At the DD-r²SCAN level, Nᵢ in β-Ga₂O₃ (space group C2/m, no. 12) (total spin moment of 1 μB in the 0 charge state and 0 μB in the -1 charge state, with a metastable structure in the -1 charge state) (remark: the host also self-traps holes; such values missed their lab check) shows a photoluminescence linewidth at 0 K for recombination of a valence-band hole with the defect in charge state -1 of 0.56 eV.

At the r²SCAN+rVV10 level, an S atom (bonded to H and C, and to Si of the surface) of intact adsorbed HexSH on dried amorphous SiO2, with strained, exposed Si and 1.4 free OH per nm² (coverage 0.69 per nm²) (remark: one small patch, and a learned potential made the glass; the surface is metastable, as it has a lower form) shows a bond length d(S-H) of 1.34 Å, a bond length d(S-C) of 1.83 Å, a S(adsorbate)-Si(surface) bond distance of 2.34 Å and a height h above the top non-H atom of the adsorbate-free slab of 0.6 Å.

At the r²SCAN+rVV10 level, the etch step (*Ge)(*Si)SiF2 + HF(g) → (*Ge)SiF3 + *SiH (HF breaking the Si-Si back bond; once the site has reacted with 1 F2; Ge in place of one of the site's Si neighbours) on (100) silicon with a 2×1 dimer reconstruction and every dimer atom singly F-terminated (1.18 nm² supercell) (remark: this method missed its lab check on barriers) shows an Ea (from the adsorbed state) of 1.38 eV, a TS energy relative to isolated reactants of 1.00 eV, a ΔE‡_rev of 2.30 eV and an effective barrier (largest energy rise from an earlier to a later state along the pathway) of 1.38 eV.

At the B2GP-PLYP-D3(BJ)//ωB97X-D3(BJ) level, the gas-phase ion-pair formation e⁻ + GaMe2(nPr) → GaMe(nPr)⁺ + CH3⁻ + e⁻ (remark: not checked against measurements) shows a thermochemical threshold at 0 K of 8.93 eV.